Computed values

ordered GaP₀.₇₅As₀.₂₅ (space group R3̄m, No. 166) / PBE+D3 / calculated widest gap near the Fermi level: 0.518 eV / calculated gap between filled and empty levels: 0.518 eV; vs experiment: GaP0.75As0.25 (alloy, F-43m): band gap 2.12 eV (300 K, indirect, single-crystal epitaxial film, optical measurement)
MgBeO₂ (space group Cm, No. 8) / MACE-MPA-0 (machine-learned potential) / shear modulus (Hill average): 61.95 GPa / Young's modulus (Hill average): 162.7 GPa / highest zone-centre vibration of the computed cell: 792.5 cm⁻¹ / energy of mixing from BeO and MgO in the P63mc structure: 145.5 meV/atom / Poisson's ratio (Hill average): 0.313 / longitudinal speed of sound in a polycrystal: 8.934 km/s
Fe5Co2 (space group C2/m) / DFT (PBEsol) / lattice constant a: 16.12 Å / lattice constant b: 3.961 Å / lattice constant c: 2.432 Å / density: 8.538 g/cm³ / mean distance to the nearest neighbour: 2.410 Å / β of the conventional cell: 96.00 °
Hf (space group P6/mmm), (0001) surface, 10.1 Å film / DFT (PBE) (remark: doubtful: it includes the strain energy of another functional's geometry) / surface energy: 1.67 J/m2
Cu3Zn (space group R-3m), (11-20) surface, 6.4 Å film / DFT-LDA / work function: 4.71 eV
R-Nb2O5 (space group C2/m) / DFT (PBEsol) / formation energy: -2.74 eV/atom; vs experiment: Nb2O5 (phase not stated): formation enthalpy -1901.6 kJ/mol (298 K)
LiAgTa₂Te₆ (space group C2/m, No. 12), neutral vacant Te site (next to 2 Li, 3 Ta and 7 Te), 30-atom cell, from the pure elements / PET-OMat-S (machine-learned potential) / formation energy: 1.10 eV
Al₅BN₆ (space group R3, No. 146), Ge-on-B substitution, 1 in 4 / DFT-LDA (remark: doubtful: it includes the strain energy of another functional's geometry) / substitution energy: 3.43 eV